Computed values

Crystal  Space group  Case  Theory  Remark  Smallest-magnitude principal value of the ¹⁷O hyperfine tensor [MHz]  Principal component of A(¹⁷O) with the second-largest magnitude [MHz]  ¹⁷O principal hyperfine coupling constant (largest in magnitude) [MHz]  Core-polarization contribution to the ¹⁷O isotropic hyperfine coupling constant [MHz]
monoclinic HfO2  P21/c  Al on Hf's site next to Ta on Hf's site, charge +1, spin 1/2, about C1 symmetry, nucleus: O with 3 Hf at 2.03 to 2.16 Å, 2.94 Å from the atom with the most spin  HSE06 hybrid DFT  a lower, rearranged state exists  0.35  0.61  -11.5  3.21